| Crystal | Space group | Functional | Formation energy [eV/atom] |
|---|---|---|---|
| Rb3Y2AcTe6 | C2/m | r2SCAN+rVV10 | -1.68 |
| hexagonal MgHf₅ intermetallic | #189 | r2SCAN | 0.07 |
| trigonal AsCdCl₆Rb | #149 | r2SCAN+rVV10 | -1.35 |
| hexagonal Sc₂AlB₆ (scandium aluminum boride) | #191 | r2SCAN | -0.63 |